Ca2Ag2Al [Immm] was studied in DFT (r2SCAN), where its visible light transmission (VLT) through a 10 nm film equals 42 %, its width of the energy range where the principal components of Re ε differ in sign equals 0.00 eV and its interband ε2 averaged over 800–2500 nm equals 47.
Within DFT (r2SCAN), Sr2NiScPO3 [P4/nmm] is found to have a visible light transmission (VLT) through a 10 nm film of 71 %, a width of the energy range where the principal components of Re ε differ in sign of 0.93 eV and an interband ε2 averaged over 800–2500 nm of 0.36.
Sc3Hf4TaN8 [R-3m] was studied in DFT (r2SCAN), where its visible light transmission (VLT) through a 10 nm film equals 73 %, its width of the energy range where the principal components of Re ε differ in sign equals 0.00 eV and its interband ε2 averaged over 800–2500 nm equals 33.
Within DFT (r2SCAN), Ba3Ca2Mg2Au4 [P-3m1] is found to have a visible light transmission (VLT) through a 10 nm film of 44 %, a width of the energy range where the principal components of Re ε differ in sign of 0.00 eV and an interband ε2 averaged over 800–2500 nm of 36.
BaSbI [Cmcm] was studied in r²SCAN+rVV10, where its visible light transmission (VLT) through a 10 nm film equals 85 %, its width of the energy range where the principal components of Re ε differ in sign equals 1.89 eV and its interband ε2 averaged over 800–2500 nm equals 4.6.
BaAu [Fm-3m] was studied in DFT (r2SCAN), where its visible light transmission (VLT) through a 10 nm film equals 75 % and its interband ε2 averaged over 800–2500 nm equals 14.
Ba3YBi2O9 [P-3m1] was studied in DFT (r2SCAN), where its visible light transmission (VLT) through a 10 nm film equals 83 %, its width of the energy range where the principal components of Re ε differ in sign equals 0.53 eV and its interband ε2 averaged over 800–2500 nm equals 0.12.
Within DFT (r2SCAN), SrY5S6 [C2/m] is found to have a visible light transmission (VLT) through a 10 nm film of 84 %, a width of the energy range where the principal components of Re ε differ in sign of 0.00 eV and an interband ε2 averaged over 800–2500 nm of 9.2.
scandium(II) oxide (ScO) [P63/m] was studied in DFT (r2SCAN), where its visible light transmission (VLT) through a 10 nm film equals 56 %, its width of the energy range where the principal components of Re ε differ in sign equals 0.55 eV and its interband ε2 averaged over 800–2500 nm equals 6.6.
Ba3BiTe2O9 [P-3m1] was studied in DFT (r2SCAN), where its visible light transmission (VLT) through a 10 nm film equals 79 %, its width of the energy range where the principal components of Re ε differ in sign equals 0.00 eV and its interband ε2 averaged over 800–2500 nm equals 1.1.
Y3AsS2 [Immm] was studied in DFT (r2SCAN), where its visible light transmission (VLT) through a 10 nm film equals 86 %, its width of the energy range where the principal components of Re ε differ in sign equals 0.00 eV and its interband ε2 averaged over 800–2500 nm equals 2.3.
SrLaY2Se4 [P2/m] was studied in r²SCAN+rVV10, where its visible light transmission (VLT) through a 10 nm film equals 80 %, its width of the energy range where the principal components of Re ε differ in sign equals 0.00 eV and its interband ε2 averaged over 800–2500 nm equals 7.5.
Within DFT (r2SCAN), MgCuGe [P4/nmm] is found to have a visible light transmission (VLT) through a 10 nm film of 57 %, a width of the energy range where the principal components of Re ε differ in sign of 0.00 eV and an interband ε2 averaged over 800–2500 nm of 20.
La2PI2 [P-3m1] was studied in r²SCAN+rVV10, where its visible light transmission (VLT) through a 10 nm film equals 80 %, its width of the energy range where the principal components of Re ε differ in sign equals 0.88 eV and its interband ε2 averaged over 800–2500 nm equals 0.81.
Sr4Ag3Zn [Pmm2] was studied in DFT (r2SCAN), where its visible light transmission (VLT) through a 10 nm film equals 46 %, its width of the energy range where the principal components of Re ε differ in sign equals 0.00 eV and its interband ε2 averaged over 800–2500 nm equals 32.
RbAg2Br4 [P42/mmc] was studied in r²SCAN+rVV10, where its visible light transmission (VLT) through a 10 nm film equals 92 %, its width of the energy range where the principal components of Re ε differ in sign equals 0.78 eV and its interband ε2 averaged over 800–2500 nm equals 0.01.